Simulation summary

r2SCAN gives O on C's site next to interstitial O in 4H-SiC (P63mc) (4H polytype, charge +2, on the C site with 4 Si at 1.88 to 1.90 Å) (remark: such values missed their lab check) a C 1s XPS binding energy shift from the pristine host (initial-state approximation, one atom 2.6 Å away from the defect center) of 2.00 eV, an initial-state C 1s core-level binding-energy shift relative to the perfect crystal, averaged over 2 atoms 2.7 Å from the defect center of 0.94 eV, an initial-state C 1s core-level binding-energy shift relative to the perfect crystal, averaged over 2 atoms 3.0 Å from the defect center of 0.89 eV, an initial-state C 1s core-level binding-energy shift relative to the perfect crystal, averaged over 2 atoms 3.1 Å from the defect center of 1.04 eV, an initial-state ΔE_B(C 1s) w.r.t. perfect crystal (avg. of 2 atoms at r = 3.5 Å from defect center, lower-valued of 2 site types at this r) of 0.70 eV and an initial-state ΔE_B(C 1s) w.r.t. perfect crystal (one atom at r = 3.5 Å from defect center, higher-valued of 2 site types at this r) of 1.25 eV. r2SCAN gives Sb on a lattice site (SbC) in C (No. 227) (charge state +1) (remark: such values missed their lab check) an initial-state C 1s core-level binding-energy shift relative to the perfect crystal, averaged over 4 atoms 1.9 Å from the defect center of 0.38 eV and an initial-state C 1s core-level binding-energy shift relative to the perfect crystal, averaged over 12 atoms 2.6 Å from the defect center of 1.05 eV.